DFT results

Compound & Space group & Method & Result \\
\hline
Rb2TlHoF6 & I4/m, #87 & DFT (r2SCAN) & mean electron mass 1.30 m_e \\
Pt7SnP2 & I4/mmm, #139 & DFT (r2SCAN) & plasma frequency 3.33 eV; rms Fermi velocity 5.62 ×10⁵ m/s; resistivity times mean free path 27.3 ×10⁻¹⁶ Ω m²; lowest plasma frequency 3.15 eV; highest plasma frequency 3.42 eV; resistivity times mean free path along best axis 26.6 ×10⁻¹⁶ Ω m² \\